At the MACE-MPA-0 (machine-learned potential) level, Sr4ZnCdO6 [C2/m] (remark: doubtful: the cell and its end members may not have kept one structure) shows a mixing enthalpy with respect to Immm Sr2ZnO3 and Immm Sr2CdO3 of -1.262 meV/atom.